Computed values

With rVV10, we obtain for a sheet of Pt4S3Se5 (Pm) (2 layers) (remark: doubtful) an electron affinity of 4.8 eV.
Calculations on the (11-20) surface of Al2B2P3As (P3m1) (7.0 Å film) with HSE06 hybrid DFT yield an electron affinity of 3.9 eV.
With HSE06 hybrid DFT, we obtain for a (001) film of GeTe2 (about 12 Å thick, with Se for the outermost Te) an electron affinity of 4.7 eV.
Calculations on the (100) Al6AsSb5 surface (C2) (6.4-Å-thick slab) with PBEsol+D3 yield an electron affinity of 5.0 eV.
With optB86b-vdW, we obtain for the (110) Ag2TeS surface (Cmc21) (4.1-Å-thick slab) an electron affinity of 3.9 eV.
With r2SCAN meta-GGA, we obtain for the (110) magnesium tin nitride surface (I-42d) (5.1-Å-thick slab) an electron affinity of 4.2 eV.
With GGA-PBEsol, we obtain for the (100) Ba2HfS2Se2 surface (I4/mmm) (12.3-Å-thick slab) an electron affinity of 3.7 eV.
Calculations on the (10-10) CaAuSb surface (P63mc) (12.1-Å-thick slab) with SG4 yield an electron affinity of 3.8 eV.
With r2SCAN+SOC, we obtain for the (001) silver(I) nitrate surface (P21212) (15.3-Å-thick slab) an electron affinity of 4.2 eV.
With LAK, we obtain for a 2D sheet of chromium disulfide (R3m) (1 monolayer) an electron affinity of 5.1 eV.
With r2SCAN+D3(BJ), we obtain for a sheet of TiMo2S3Se3 (Cm) (2 layers) (remark: doubtful) an electron affinity of 5.7 eV.
Calculations on the (110) TlPbBr3 surface (Cmcm) (12.4-Å-thick slab) with DFT-LDA yield an electron affinity of 3.9 eV.
With DFT-LDA, we obtain for the (100) CdC4N2H4Cl2 surface (C2/m) (11.5-Å-thick slab) an electron affinity of 4.2 eV.
Calculations on the (11-20) In3AlSb4 surface (P3m1) (4.5-Å-thick slab) with r2SCAN meta-GGA yield an electron affinity of 3.6 eV.
Calculations on the (11-20) surface of NaO (P63/mmc) (9.2 Å film) with HISS yield an electron affinity of 0.9 eV.
With r2SCAN meta-GGA, we obtain for the (11-20) InGaF6 surface (R-3) (7.8-Å-thick slab) an electron affinity of 5.8 eV.
Calculations on the (100) surface of Al3AsSb2 (I-4m2) (6.4 Å film) with r2SCAN meta-GGA yield an electron affinity of 4.9 eV.
Calculations on the (100) GaAl4N5 surface (I-4) (7.0-Å-thick slab) with DFT-LDA yield an electron affinity of 5.4 eV.
With r2SCAN meta-GGA, we obtain for the (001) Pb4SSe2Te surface (C2/m) (14.2-Å-thick slab) an electron affinity of 4.1 eV.
With sX-LDA, we obtain for the (010) GaAl2B2N5 surface (Imm2) (14.3-Å-thick slab) an electron affinity of 2.1 eV.
Calculations on the (010) Hg3ZnS4 surface (Cm) (10.1-Å-thick slab) with GGA-PBEsol yield an electron affinity of 4.8 eV.
With GGA-PBEsol, we obtain for the (010) Ga2PAs surface (P21/m) (5.9-Å-thick slab) an electron affinity of 4.8 eV.
Calculations on the (110) surface of Rb2PdF3Cl (Amm2) (3.5 Å film) with HSE06 hybrid DFT yield an electron affinity of 2.0 eV.
Calculations on the (10-11) MgZn2N2 surface (P-3m1) (12.8-Å-thick slab) with HSE06 hybrid DFT yield an electron affinity of 3.0 eV.
With HSEsol, we obtain for the (11-20) Hg2Zn2SeTe3 surface (P3m1) (6.6-Å-thick slab) an electron affinity of 3.8 eV.
Calculations on a 2D sheet of HPbOI (C2/m) (1 monolayer) with HSE06 hybrid DFT yield an electron affinity of 2.8 eV.
With r2SCAN meta-GGA, we obtain for the (010) CsNa2F3 surface (Immm) (11.4-Å-thick slab) an electron affinity of 0.5 eV.
With r2SCAN meta-GGA, we obtain for the (111) surface of Mg2Si (Fm-3m) (7.3 Å film) an electron affinity of 2.5 eV.
With HISS, we obtain for the (10-11) RaAs2O6 surface (P-31m) (3.5-Å-thick slab) an electron affinity of 2.2 eV.
With BEEF-vdW, we obtain for the (100) surface of Cu2GaAsSe4 (I-42m) (5.7 Å film) an electron affinity of 5.8 eV.
Calculations on the (10-10) surface of Pb6STe5 (P-3m1) (3.9 Å film) with optPBE-vdW yield an electron affinity of 4.2 eV.
Calculations on the (001) Y2OS2 surface (P21/c) (10.1-Å-thick slab) with r2SCAN meta-GGA yield an electron affinity of 3.3 eV.